Calculated properties

At the HSE06 level, P substituting for S (site 4 of 4) in Hg2ZnS2Se (space group Cm) (1 in 12) shows a calculated widest band gap in the vicinity of the Fermi level of 0.800 eV.

According to r²SCAN, V_S[0] (site 5 of 5) in monoclinic Cd5 S5 Te1 Zn1 (space group Cm) (36-atom cell) has a calculated widest band gap in the vicinity of the Fermi level of 1.185 eV and a calculated E_LUMO − E_HOMO of 1.185 eV.

According to HSE06+D3(BJ), Sb_Pb in monoclinic Br4 Mg1 Pb1 (space group P2/m) (1 in 4) has a calculated widest band gap in the vicinity of the Fermi level of 1.414 eV, a calculated E_LUMO − E_HOMO of 1.405 eV, a total spin magnetic moment of the cell of 1 μB and a largest local magnetic moment (spin contribution) of 0.476 μB.

According to revTPSS, trigonal Pt2 S4 Se2 Sn1 (space group P3m1) has a calculated widest band gap in the vicinity of the Fermi level of 0.681 eV and a calculated E_LUMO − E_HOMO of 0.681 eV.

At the HSE06 level, P substituting for O in Sr2OBr2 (space group Ibam) (1 in 6) (remark: doubtful) shows a calculated widest band gap in the vicinity of the Fermi level of 1.505 eV.

At the HSE06 level, Rh substituting for In in InN (space group F-43m) (1 in 16) shows a calculated widest band gap in the vicinity of the Fermi level of 0.394 eV and a calculated E_LUMO − E_HOMO of 0.000 eV. Experimentally, undoped InN (zincblende, F-43m) has a band gap of 0.61 eV (direct).

At the r2SCAN+rVV10 level, rhombohedral Al2 O6 Zn3 (space group R3m) shows a calculated widest band gap in the vicinity of the Fermi level of 2.181 eV and a calculated E_LUMO − E_HOMO of 2.181 eV.

According to AM05, Fe_Mn in tetragonal Mn1 O4 Ti1 (space group I-4m2) (1 in 5) (remark: doubtful) has a calculated widest band gap in the vicinity of the Fermi level of 0.260 eV.

According to HISS, V_Ca[0] in orthorhombic Ba1 Ca1 S3 Zn1 (space group Cmcm) (36-atom cell) has a calculated widest band gap in the vicinity of the Fermi level of 3.002 eV and a largest local magnetic moment (spin contribution) of 0.289 μB.

According to r2SCAN+rVV10, Ru_Ag in cubic silver tetracyanoborate (space group P-43m) (1 in 4) has a calculated widest band gap in the vicinity of the Fermi level of 1.948 eV and a calculated E_LUMO − E_HOMO of 1.948 eV.

According to PBEsol+D3, Ge_Si in beta-silylpotassium (1 in 8) has a calculated widest band gap in the vicinity of the Fermi level of 2.500 eV and a calculated E_LUMO − E_HOMO of 2.500 eV.

At the mTASK level, Te_As (site 1 of 2) in monoclinic Al5 As3 Sb2 (space group Cm) (1 in 15) shows a calculated widest band gap in the vicinity of the Fermi level of 1.729 eV and a calculated E_LUMO − E_HOMO of 0.000 eV.

At the r²SCAN level, monoclinic Ba2 Br1 P7 (space group P2_1/m) shows a calculated widest band gap in the vicinity of the Fermi level of 1.842 eV and a calculated E_LUMO − E_HOMO of 1.842 eV.

At the HSE06 level, orthorhombic Ba1 Cu2 S2 (space group Pnma) shows a calculated widest band gap in the vicinity of the Fermi level of 2.076 eV and a calculated E_LUMO − E_HOMO of 2.076 eV. In experiments on it, the band gap is 2.3 eV (α).

At the PBEsol level, monoclinic Al3 As1 Ga1 P3 (space group Cm) shows a calculated widest band gap in the vicinity of the Fermi level of 1.329 eV and a calculated E_LUMO − E_HOMO of 1.329 eV.

At the DD-PBE0 level, Br_O (site 2 of 5) in triclinic Li4 Mo1 O5 (space group P-1) (1 in 20) (remark: doubtful) shows a calculated widest band gap in the vicinity of the Fermi level of 3.010 eV.

At the r2SCAN+rVV10 level, Se substituting for I (site 1 of 2) in S4O15I2 (space group P1) (16.7% Se) shows a calculated widest band gap in the vicinity of the Fermi level of 1.628 eV and a calculated E_LUMO − E_HOMO of 1.187 eV.

According to DD-RSH-CAM, trigonal In6 S2 Se3 Te1 (space group P3m1) has a calculated widest band gap in the vicinity of the Fermi level of 1.206 eV and a calculated E_LUMO − E_HOMO of 1.206 eV.

At the SCAN+rVV10 level, Al_Hg (site 1 of 3) in triclinic Cd3 Hg3 Mg1 S7 (space group P1) (1 in 6) shows a calculated widest band gap in the vicinity of the Fermi level of 0.947 eV and a calculated E_LUMO − E_HOMO of 0.000 eV.

According to HSE06, P_S in monoclinic tin(II) sulfide (space group P2_1/m) (1 in 16) has a calculated widest band gap in the vicinity of the Fermi level of 0.374 eV and a calculated E_LUMO − E_HOMO of 0.000 eV. In the lab, undoped SnS (α, herzenbergite) shows a band gap of 1.1 eV (bulk).

According to DD-r2SCANH, Cu_Ge in monoclinic yttrium oxyorthogermanate (space group C2/c) (1 in 4) (remark: doubtful) has a calculated widest band gap in the vicinity of the Fermi level of 3.441 eV.

At the DD-r2SCANH level, monoclinic In3 N8 Sc4 Y1 (space group Pm) shows a calculated widest band gap in the vicinity of the Fermi level of 2.354 eV and a calculated E_LUMO − E_HOMO of 2.354 eV.

According to HSE06, V_W[0] (site 2 of 4) in monoclinic Mo1 S7 Se3 W4 (space group Cm) (30-atom cell) (remark: doubtful: the moment doesn't fit the electron count, so bands are partly filled on this k-mesh) has a calculated widest band gap in the vicinity of the Fermi level of 0.214 eV, a calculated E_LUMO − E_HOMO of 0.000 eV, a total spin magnetic moment of the cell of 0.500 μB and a largest local magnetic moment (spin contribution) of 0.177 μB.

At the r²SCAN level, Fe_Cu in 2H-copper(I) aluminate (1 in 8) shows a calculated widest band gap in the vicinity of the Fermi level of 0.496 eV and a calculated E_LUMO − E_HOMO of 0.000 eV.